Calculated properties

* bare W(110) versus amorphous Si3N4 with 4.3 NH2 and 4.3 NH per nm², initial uptake of tetrakis(ethylmethylamido)hafnium after the inhibitor (dimethylamino)trimethylsilane (100 Pa; a full layer wherever it stays), precursor at 10 Pa: transition-state theory on r2SCAN+rVV10 (no better than guessing on published processes) (remark: this method missed its lab check on sticking probabilities; first steps on ideal surfaces, not a film's selectivity; one patch of a glass that a learned potential made; the slab has a lower form; this approach missed its lab check on selectivity; uptake on W(110) may be too high) log10 of the uptake rate on W(110) over that on Si3N4 (150 °C) -16.4, log10 of the uptake rate on W(110) over that on Si3N4 (250 °C) -14.0, log10 of the uptake rate on W(110) over that on Si3N4 (350 °C) -12.1